Calculated properties

crystal, system, functional, remark, result
"thermal ALD of TiSi2 on Si-terminated C49-TiSi2(021) (axes a < c < b) from Ti(N(CH3)2)2Cl2, then SiHCl3, then H2", "doses: 10 Pa for 2 s then 100 Pa for 10 s then 100 Pa for 10 s, with 5 s purges", a mean-field microkinetic model on rev-vdW-DF2 (worse than guessing on published processes), "this model missed its lab check; growth from the precursor alone may be false; the model has no sink for the precursor's carbon, so any that stays limits growth; some by-products' volatility is assumed; no growth of TiSi2, with solid C favoured; that may be false, as this functional puts deposition too far uphill", net Si deposition per ALD cycle at 200 °C -0.17 atoms/nm²; net Ti deposition per ALD cycle at 200 °C -0.083 atoms/nm²
"thermal ALD of Ti5Si3 on Si/Ti-terminated Ti5Si3(0001) from TiF4, then SiH4", "doses: 10 Pa for 2 s then 100 Pa for 10 s, with 5 s purges", a mean-field microkinetic model on r²SCAN+rVV10//rev-vdW-DF2 (worse than guessing on published processes), "this model missed its lab check; some by-products' volatility is assumed; self-limited growth, off the film's composition", net Si deposition per ALD cycle at 300 °C 6.8 atoms/nm²; net Ti deposition per ALD cycle at 300 °C 4.0 atoms/nm²